Computed values

SevenNet-0 (machine-learned potential) run on K2PtO2 (Cmc21) finished: volume = 18 Å³/atom
hybrid DFT (HSE06) run on SrCaMgAsSb (Cmc2_1) finished: theoretical band gap = 1.6 eV
r2SCAN-L run on HfTa3Cr8 (P-4m2) finished: formation energy = -0.1 eV/atom
DFT (PBEsol) run on Cu4ZnAl (C2/m), -0.75% (100) biaxial strain finished: lowest optical phonon at the zone centre (negative if imaginary) = 126.4 cm⁻¹
MACE-MPA-0 (machine-learned potential) run on Na2ScSbS4 (P2/m) finished: formation energy = -1.2 eV/atom
DFT (PBEsol) run on YRh2B2 (Fddd) finished: lowest optical phonon at the zone centre (negative if imaginary) = 93.25 cm⁻¹
DFT (PBEsol) run on Ti2MoAl5 (Pmmm) finished: bulk modulus = 130 GPa
hybrid DFT (HSE06) run on Hf3GeO8 (I-42m) finished: theoretical band gap = 6.4 eV
DFT (PBEsol) run on TiNbSnC (P-3m1) finished: elastic constant C33 = 276.6 GPa, elastic constant C44 = 108.0 GPa, Poisson's ratio (Hill average) = 0.251, longitudinal speed of sound in a polycrystal = 6.144 km/s, transverse speed of sound in a polycrystal = 3.544 km/s, elastic Debye temperature = 474.4 K
SCAN run on HfAuCoZn (F-43m) (remark: not the ground state) finished: volume = 15 Å³/atom
rVV10 run on PbHgBr2I2 (C2/m) finished: lowest optical phonon at the zone centre (negative if imaginary) = 21.37 cm⁻¹
DFT (PBEsol) run on niobium diarsenide (NbAs2) (P6_422) finished: density of states within about 0.2 eV of the Fermi level = 0.538 states/eV per atom
AM05 run on Mg3HgS4 (Cmmm) finished: volume = 19 Å³/atom
DFT (r2SCAN) run on Cu4SnBi (F-43m) finished: lowest optical phonon at the zone centre (negative if imaginary) = 76.89 cm⁻¹
PET-OMat-S (machine-learned potential) run on SrHOI (P6_3mc) finished: volume = 23 Å³/atom
MACE-MPA-0 (machine-learned potential) run on KLiTl2O2 (Cm) finished: shear modulus (Hill average) = 10.71 GPa, Young's modulus (Hill average) = 27.69 GPa, Poisson's ratio (Hill average) = 0.292, longitudinal speed of sound in a polycrystal = 2.443 km/s, transverse speed of sound in a polycrystal = 1.324 km/s, elastic Debye temperature = 156.9 K
hybrid DFT (HSE06) run on Sc3VP4 (P3m1) finished: bulk modulus = 116 GPa
hybrid DFT (HSE06) run on Ba2Rh2Zn (R-3m) (remark: without LO-TO splitting) finished: highest zone-center phonon = 203 cm-1
DFT (r2SCAN) run on WVZrSnS8 (P-1) finished: volume = 22 Å³/atom
DFT (PBEsol) run on PdAuCuIn (P-1) finished: volume = 16 Å³/atom
DFT (PBEsol) run on Ta2O5 (Cmmm), +2.4% biaxial strain in the (010) plane finished: energy relative to the unstrained cell = 24.51 meV/atom, mean in-plane stress, positive in tension = 11.43 GPa
DFT (r2SCAN) run on Sn5SSe2Te2 (R3m) finished: lowest optical phonon at the zone centre (negative if imaginary) = 26.02 cm⁻¹
hybrid DFT (HSE06) run on Zn2Pb3S3Se2 (R-3m) finished: theoretical smallest direct gap = 0.999 eV, hole mass (harmonic mean over directions) = 0.234 m_e
DFT (PBEsol) run on LaMoNAs (P4/nmm), same cell size and shape as LaRuNAs finished: density of states within about 0.2 eV of the Fermi level = 0.600 states/eV per atom
DFT (LDA) run on SrCa2S3 (P-3m1) finished: volume = 23 Å³/atom
DFT (r2SCAN) run on Lu2Al2GaN5 (R-3m), under uniaxial strain of -3.6% in the [1-100] direction, other dimensions fixed finished: energy relative to the unstrained cell = 18.98 meV/atom, uniaxial stress, positive in tension = -16.61 GPa
DFT (r2SCAN) run on ZrSi2C3 (Imm2) finished: electron effective mass = 0.34 m_e
hybrid DFT (HSE06) run on La3ZnN (P4/mmm) finished: density of states within about 0.4 eV of the Fermi level = 0.714 states/eV per atom
PET-OMAD-S (machine-learned potential) run on ZrRhAl5 (P4/mmm) finished: bulk modulus = 110 GPa
hybrid DFT (HSE06) run on Ti3In (I4/mmm) (remark: doubtful: it includes the strain energy of another functional's geometry) finished: energy relative to the Pm-3m structure = -36.10 meV/atom
optB88-vdW run on SnMoS4 (Pm) finished: lowest optical phonon at the zone centre (negative if imaginary) = 49.89 cm⁻¹
DFT (LDA) run on TaSi (P-6m2) finished: volume = 15 Å³/atom